## Co2NiAl3 [P3m1]
LDA results
calculated band gap: 0.00 eV

## Mo2WPd3AlGe2 [Pm]
PBEsol results
enthalpy of formation: -0.10 eV per atom

## YLuC3N6 [Cm]
PBEsol results
volume per atom: 12.2 Å3/atom

## SnGeS₂Se₂ [Cm]
r2SCAN+D3(BJ) results
volume per atom: 22.9 Å3/atom

## LiNbWO₆ [P4̄2₁m]
PBEsol results
enthalpy of formation: -2.46 eV per atom

## HfZr3Se12 [Cm], -1.5% uniaxial strain along [010]
rVV10 results
volume per atom: 24.5 Å3/atom

## OsPt6Ni [P4/mmm]
PET-OMat-S (machine-learned potential) results
second-order elastic constant C44: 104.7 GPa
ν_H: 0.348
polycrystalline longitudinal sound velocity: 4.245 km s⁻¹
transverse wave speed c_T in a polycrystalline solid: 2.051 km s⁻¹
Debye temperature from elastic wave velocities: 279.1 K

## Ag₃AlS₄ [Fmm2]
PBEsol results
volume per atom: 21.3 Å3/atom

## MoGeO₄ [P4̄2₁m]
HSE06 results
magnetization M: 0.33 μB per atom

## CF₄ [Cmc2₁], at 3 GPa
HSE06+D3 results
remark: doubtful
hole effective mass (harmonic mean over directions): 5.705 m_0

## In4Sn4BiSb3 [Pm]
r2SCAN results
DOS within ~0.4 eV of E_F: 0.386 states/eV per atom
ΔE relative to the P3m1 configuration: 0.199 meV per atom

## CoPtNi₂Ge₂ [P4mm], lattice parameters set to PdPtNi₂Ge₂ values
PBEsol results
magnetization M: 0.08 μB per atom

## In₂Al₅As₄P₃ [R3m]
PET-OMat-S (machine-learned potential) results
Hill-averaged shear modulus G_H: 37.11 GPa
Hill-averaged Young's modulus: 93.69 GPa
second-order elastic constant C11: 120.4 GPa
second-order elastic constant C12: 40.51 GPa
second-order elastic constant C13: 33.98 GPa
second-order elastic constant C33: 133.8 GPa

## Sr₃Ca₃As₄N₂ [P6̄2m]
r2SCANh results
calculated minimum direct energy gap: 1.758 eV

## AsAl₃N₂P₂ [P3m1]
PET-OMat-S (machine-learned potential) results
enthalpy of formation: -0.45 eV per atom

## AgAuS2 [C2/m], +2.25% biaxial strain in the (010) plane, other dimensions held
LDA results
DOS within ~0.2 eV of E_F: 0.115 states/eV per atom

## LaCoIrAsP [C222]
PBEsol results
Debye temperature from elastic wave velocities: 278.5 K

## Co₂PtNi₃ [P3m1], -3.6% biaxial strain parallel to (0001), zero out-of-plane strain
r2SCAN results
DOS within ~0.2 eV of E_F: 0.968 states/eV per atom
degree of spin polarisation around E_F: -73.94 %
maximum local spin moment: 2.016 μ_B

## Pb₂HfNbSe₆ [P4/mmm]
MACE-MPA-0 (machine-learned potential) results
volume per atom: 27.0 Å3/atom

## Ca₂AgAuAs₂ [Pmma]
PET-OMAD-S (machine-learned potential) results
volume per atom: 21.7 Å3/atom

## ordered Si₀.₂Ge₀.₈ [R3̄m]
r2SCAN results
volume per atom: 22.2 Å3/atom

## Mg₄Bi₂O [I4/mmm]
PBEsol results
volume per atom: 20.2 Å3/atom

## ordered BeCl₁.₅I₀.₅ [Cm]
rMGGAC results
remark: doubtful
electron band mass: 1.00 m_0

## Co5Ru4 [I4/mmm]
rSCAN results
remark: doubtful: it includes the strain energy of another functional's geometry
enthalpy of formation: 0.19 eV per atom